First-principles data

We ran r2SCAN+rVV10 on InAlSi2O7 in C2 and found that its calculated min. direct gap is 4.321 eV.
We ran PBEsol+DMFT on Ga2PtRh3 in P-3m1 and found that its calculated energy band gap is 0.00 eV.
We ran hybrid DFT (HSE06) on Ti2TaRh3 in P4/mmm and found that its volume per atom is 14.9 Å³ per atom.
We ran hybrid DFT (HSE06) on Mo5Nb3 in Cmmm and found that its calculated energy band gap is 0.00 eV.